PET-OMAD-S (machine-learned potential) predicts that the (11-20) surface of Zr2CSn MAX phase (space group P63/mmc) (8.4 Å film) has a surface energy of 2.06 J/m2.

In the lab, InAs (F-43m) shows a surface energy of 0.43 J/m² (single crystal, (110) face, indentation). GGA-PBE gives WZ InAs (10-10) (t_film = 11.3 Å) a surface energy of 0.38 J/m2.

LDA predicts that orthorhombic KNaTe (001) (space group Pnma) (t_film = 9.2 Å) (remark: doubtful: it includes the strain energy of another functional's geometry) has a surface energy of 0.34 J/m2.

LDA predicts that hexagonal TaP (11-20) (space group P-6m2) (t_film = 6.6 Å) (remark: doubtful: it includes the strain energy of another functional's geometry) has a surface energy of 2.82 J/m2.

PET-MAD-S 1.6 (machine-learned potential) gives monoclinic Ge2SiN4 (010) (space group P21/m) (t_film = 7.6 Å) a surface energy of 2.50 J/m2.

PET-OMat-S (machine-learned potential) gives hexagonal TaSi (0001) (space group P63/mmc) (t_film = 14.8 Å) a surface energy of 1.35 J/m2.

SevenNet-l3i5+D3(BJ) (machine-learned potential) gives rhombohedral ordered Ga0.8Al0.2Sb (11-20) (space group R3m) (t_film = 4.4 Å) a surface energy of 0.60 J/m2.

In the lab, Ag (Fm-3m) shows a mean surface energy of 1.14 J/m² (crystal-vapour). GGA-PBEsol gives face-centered cubic Ag (111) (t_film = 12.0 Å) (remark: doubtful: it includes the strain energy of another functional's geometry) a surface energy of 1.00 J/m2.

SevenNet-0 (machine-learned potential) predicts that tetragonal RuCuAl4 (100) (space group P4/nmm) (t_film = 6.2 Å) has a surface energy of 1.12 J/m2.

GGA-PBEsol predicts that hexagonal MoP (11-20) (t_film = 6.4 Å) has a surface energy of 2.65 J/m2.

PW91 predicts that the (11-20) surface of TiS (space group P-6m2) (6.4 Å film) (remark: doubtful: it includes the strain energy of another functional's geometry) has a surface energy of 1.68 J/m2.

As measured, Ti (P63/mmc) has a mean surface energy of 1.7 J/m². LDA predicts that alpha-Ti (0001) (t_film = 11.5 Å) has a surface energy of 2.22 J/m2.